compound  method  closest B-B approach [Å]  minimum B–Ti separation [Å]  closest Ti-Ti approach [Å]
(22-41)[1-100] symmetric tilt grain boundary in AlB2-type TiB2  r2SCAN  1.69  2.22  2.69